Simulation summary

When the bottom Pt(111) / wurtzite Al0.67Sc0.33N (0001) / top W(110) capacitor at short circuit (8 cation planes thick, ordered alloy with zigzag chains of the rarer cation, fcc Pt and bcc W strained to fit the film, abrupt single-domain model, polarized toward the top interface, at the interface that the polarization points toward) is calculated with r²SCAN+rVV10 (remark: not checked against measurements; an electrode reconstructed), the areal number density of film Sc to electrode W contacts is 16.9 per nm², the minimum distance between Sc in the film and W in the electrode is 2.81 Å and the average length of interfacial contacts between Sc atoms of the film and W atoms of the electrode is 3.49 Å.